At the r2SCAN level, trigonal zirconium tungsten aluminum carbide ZrW₃Al₂C₂ [#156] (remark: without LO-TO splitting) shows a highest Γ-point phonon frequency of 659 cm^-1.
According to PBEsol, trigonal Mo₂ZrCN₂ [#156] (remark: without LO-TO splitting) has a highest Γ-point phonon frequency of 660 cm^-1.